DFT results

According to HSE, As substituting for Se in CsHg2InSe4 [I222] (1 in 16) has a substitution energy of 1.73 eV.